Computed values

According to r2SCAN, HfO2 (space group P21/c) (baddeleyite structure, axes a < b < c, β = 100°, in compression along [100], other stresses relaxed) has a transverse strain ε_[010] under an applied compressive strain of 0.8% of 0.3 %, a transverse strain ε_[010] under an applied compressive strain of 2% of 0.8 %, a transverse strain ε_[010] under an applied compressive strain of 4% of 1.5 %, a transverse strain ε_[010] under an applied compressive strain of 6% of 2.3 %, a transverse strain ε_[010] under an applied compressive strain of 8% of 3.0 % and a transverse strain ε_[010] under an applied compressive strain of 10% of 3.6 %.

According to r2SCAN, Ge (germanium) (space group Fd-3m, #227) (under a constant hydrostatic pressure of 4 GPa, in tension along [111], other stresses relaxed, stress and strain counted from the hydrostatic state) has a transverse strain along [1-10] at 1% tensile strain of -0.2 %, a transverse strain along [1-10] at 2.5% tensile strain of -0.4 %, a transverse strain along [1-10] at 5% tensile strain of -0.8 %, a transverse strain along [1-10] at 7.5% tensile strain of -1.0 %, a transverse strain along [1-10] at 10% tensile strain of -1.3 % and a transverse strain along [1-10] at 12.5% tensile strain of -1.5 %.

According to r2SCAN, InP (indium monophosphide) (space group F-43m, #216) (under a constant hydrostatic pressure of 8 GPa, in tension along [111], other stresses relaxed, stress and strain counted from the hydrostatic state) has a transverse strain along [1-10] at 1% tensile strain of -0.3 %, a transverse strain along [1-10] at 2.5% tensile strain of -0.7 %, a transverse strain along [1-10] at 5% tensile strain of -1.4 %, a transverse strain along [1-10] at 7.5% tensile strain of -2.1 %, a transverse strain along [1-10] at 10% tensile strain of -2.7 % and a transverse strain along [1-10] at 12.5% tensile strain of -3.1 %.

According to r2SCAN, CoSi2 (cobalt disilicide) (space group Fm-3m, #225) (fluorite-type structure, in tension along [210], other stresses relaxed) has a transverse strain along [001] at 1% tensile strain of -0.5 %, a transverse strain along [001] at 2.5% tensile strain of -1.1 %, a transverse strain along [001] at 5% tensile strain of -2.1 %, a transverse strain along [001] at 7.5% tensile strain of -3.0 % and a transverse strain along [001] at 10% tensile strain of -3.8 %.

At the r2SCAN level, W (wolfram) (space group Im-3m, #229) (under a constant hydrostatic pressure of 8 GPa, in tension along [111], other stresses relaxed, stress and strain counted from the hydrostatic state) shows a transverse strain along [1-10] at 1% tensile strain of -0.3 %, a transverse strain along [1-10] at 2.5% tensile strain of -0.7 %, a transverse strain along [1-10] at 5% tensile strain of -1.5 %, a transverse strain along [1-10] at 7.5% tensile strain of -2.2 %, a transverse strain along [1-10] at 10% tensile strain of -2.8 % and a transverse strain along [1-10] at 12.5% tensile strain of -3.4 %.

According to r2SCAN, Al (aluminium) (space group Fm-3m, #225) (in tension along [210], other stresses relaxed) has a transverse strain along [001] at 15% tensile strain of -6.3 % and a transverse strain along [001] at 17.5% tensile strain of -7.9 %.

At the r2SCAN level, TaN (space group P-6m2) (WC-type structure, in tension along [10-11], other stresses relaxed) shows a transverse strain perpendicular to the loading direction and to [-12-10] at 12.5% tensile strain of -3.0 %, a transverse strain perpendicular to the loading direction and to [-12-10] at 13.8% tensile strain of -3.5 % and a transverse strain perpendicular to the loading direction and to [-12-10] at 15% tensile strain of -4.1 %.

According to r2SCAN, SrTiO3 (strontium titanium trioxide) (space group Pm-3m, #221) (cubic perovskite structure, in tension along [100], other stresses relaxed) (remark: in r2SCAN the structure is unstable, or nearly so, even before it's strained) has a transverse strain along [010] at 1% tensile strain of -0.2 %, a transverse strain along [010] at 2.5% tensile strain of -0.6 %, a transverse strain along [010] at 5% tensile strain of -1.1 %, a transverse strain along [010] at 7.5% tensile strain of -1.5 %, a transverse strain along [010] at 10% tensile strain of -1.9 % and a transverse strain along [010] at 12.5% tensile strain of -2.3 %.

According to r2SCAN, PtAl2 (platinum dialuminide) (space group Fm-3m, #225) (fluorite-type structure, in tension along [110], other stresses relaxed) (remark: past the first instability in r2SCAN) has a transverse strain along [001] at 20% tensile strain of -3.6 %, a transverse strain along [001] at 21.2% tensile strain of -2.2 % and a transverse strain along [001] at 21.9% tensile strain of -1.7 %.

According to r2SCAN, InSb (indium monoantimonide) (space group F-43m, #216) (in tension along [110], other stresses relaxed) has a transverse strain along [001] at 15% tensile strain of -8.9 %, a transverse strain along [001] at 17.5% tensile strain of -10.7 %, a transverse strain along [001] at 20% tensile strain of -12.9 %, a transverse strain along [001] at 22.5% tensile strain of -15.7 %, a transverse strain along [001] at 23.8% tensile strain of -17.2 % and a transverse strain along [001] at 25% tensile strain of -19.7 %.

At the r2SCAN level, Ru (space group P63/mmc) (under a constant hydrostatic pressure of 8 GPa, in tension along [2-1-10], other stresses relaxed, stress and strain counted from the hydrostatic state) shows a transverse strain perpendicular to the loading direction and to [0001] at 13.8% tensile strain of -4.0 % and a transverse strain perpendicular to the loading direction and to [0001] at 15% tensile strain of -4.5 %.

At the r2SCAN level, Al2O3 (aluminum(III) oxide) (space group R-3c, #167) (corundum-type structure, in compression along [10-10], other stresses relaxed) shows a transverse strain ε_[-12-10] under an applied compressive strain of 12% of 3.2 %, a transverse strain ε_[-12-10] under an applied compressive strain of 14% of 3.6 %, a transverse strain ε_[-12-10] under an applied compressive strain of 16% of 4.2 % and a transverse strain ε_[-12-10] under an applied compressive strain of 18% of 4.5 %.